First-principles data

Compound	Case	Method	Remark	Free energy of adsorption with harmonic vibrational contributions at 200 °C and 10 Pa [eV]	Free energy of adsorption with harmonic vibrational contributions at 300 °C and 10 Pa [eV]	Free energy of adsorption with harmonic vibrational contributions at 400 °C and 10 Pa [eV]
AlH2(dmap) adsorbed on Al-terminated NiAl(100)	dmap: 1-dimethylamino-2-propoxide	r²SCAN+rVV10//rev-vdW-DF2	the same calculation in rev-vdW-DF2 missed its lab check on binding energies	-2.16	-1.86	-1.56